| Compound | Case | Method | Nearest-neighbour Bi–Te distance, charge state +1 [angstrom] | Magnitude of the Bi displacement from its lattice site for defect charge +1 [angstrom] | Nearest-neighbour Bi–Te distance, charge state 0 [angstrom] | Magnitude of the Bi displacement from its lattice site for defect charge 0 [angstrom] | Nearest-neighbour Bi–Zn distance, charge state -1 [angstrom] | Magnitude of the Bi displacement from its lattice site for defect charge -1 [angstrom] |
|---|---|---|---|---|---|---|---|---|
| cubic ZnTe | Bi replacing Zn | DD-RSH-CAM | 2.93 | 0.17 | 2.91 | 1.10 | 2.73 | 1.08 |